[HSE] lithium hydrogen difluoride (No. 166): volume per atom = 8.4 Å3/atom
[DFT-LDA] Ru2GeSi (P21) (remark: doubtful: it includes the strain energy of another functional's geometry): ΔEf = -0.46 eV atom⁻¹
[r²SCAN] V-Mo-Ru compound V₄Mo₃Ru₂ (No. 164), at 8 GPa: electronic density of states near the Fermi level (within about 0.2 eV) = 0.649 states/eV per atom
[LDA+U] monoclinic iron orthoniobate (No. 13), -1% biaxial strain in the (001) plane: net magnetic moment μ = 0.83 μ_B/atom
[SevenNet-l3i5 (machine-learned potential)] Ti-Co-Ag-In compound Ti₄Co₂AgIn₄ (No. 10), -2.4% biaxial strain in the (001) plane: volume per atom = 17.6 Å3/atom
[GGA-PBEsol] Ca3C (Cmme): volume per atom = 27.4 Å3/atom
[r2SCAN+D4] C₁₄H₈S₆ (No. 14), at 4 GPa: harmonic mean of the directional hole effective masses = 1.674 m0
[HSE] yttrium copper oxide YCuO₃ (No. 167), -0.8% biaxial strain in the (0001) plane: electronic density of states near the Fermi level (within about 0.2 eV) = 0.153 states/eV per atom, energy difference ΔE with respect to the unstrained lattice = 1.490 meV per atom, average in-plane stress (tensile positive) = -2.898 GPa